| Crystal | Space group | Case | Method | Remark | Defect formation energy [eV] |
|---|---|---|---|---|---|
| Al4 B3 Ga1 P8 | Cm | neutral vacant P site (site 5 of 6), 32-atom cell, from the pure elements | r2SCAN meta-GGA | - | 2.47 |
| CaInAlS4 | Cmcm | neutral H interstitial, 28-atom cell, from the pure elements | DFT-LDA | doubtful: it includes the strain energy of another functional's geometry | 0.54 |
| N1 Sr3 Zn1 | Pm-3m | neutral vacant N site, 35-atom cell, from the pure elements | rev-vdW-DF2 | doubtful: it includes the strain energy of another functional's geometry | 1.44 |
| Pb7SSe5Te | Cm | neutral Pb vacancy (site 5 of 7), 42-atom cell, from the pure elements | r2SCAN meta-GGA | - | 2.40 |